ordered Cs$_{0.2}$Rb$_{0.8}$I in Immm, No. 71 was studied in HSE12s, where its m$_{h}$* (harmonic average over directions) equals 1.262 m_0, its Voigt–Reuss–Hill shear modulus equals 4.98 GPa, its E$_{VRH}$ equals 12.78 GPa, its Voigt-Reuss-Hill Poisson ratio ν$_{VRH}$ equals 0.283, its longitudinal wave velocity of the polycrystalline aggregate equals 2.174 km/s and its polycrystalline transverse sound velocity equals 1.196 km/s.
TlNa$_{2}$CuO$_{2}$ in I4mm, No. 107 was studied in TASK, where its m$_{h}$* (harmonic average over directions) equals 0.438 m_0.
Mg$_{2}$Cd$_{4}$S$_{3}$Se$_{3}$ in P2/m, No. 10 was studied in DFT (r2SCAN) (remark: doubtful), where its m$_{h}$* (harmonic average over directions) equals 0.373 m_0.
Within DFT (LDA), calcium trisulfide (CaS$_{3}$) in Aea2, No. 41 is found to have a m$_{h}$* (harmonic average over directions) of 0.559 m_0.
Within DFT (r2SCAN), Li$_{3}$InAl$_{2}$Te$_{6}$ in I$\bar{4}$, No. 82 is found to have a m$_{h}$* (harmonic average over directions) of 0.476 m_0.
ZrPt2S2Se4 in C2/m was studied in rVV10, where its m$_{h}$* (harmonic average over directions) equals 0.671 m_0.
Within DFT (PBEsol), SrPbAlTaO6 in F-43m (remark: doubtful) is found to have a m$_{h}$* (harmonic average over directions) of 0.945 m_0.
Within DFT (r2SCAN), ordered Cs$_{0.5}$Rb$_{0.5}$NaSe in P4mm, No. 99 is found to have a m$_{h}$* (harmonic average over directions) of 1.186 m_0.